Computed values

diffusion of the pair of substitutional Ta and a vacancy on Al sites along the Σ5 (310)[001] symmetric tilt grain boundary in L12 Al3Sc; r²SCAN (remark: not checked against measurements); ΔE_seg (reference: same defect in bulk Al3Sc, negative = segregation favored) -2.54 eV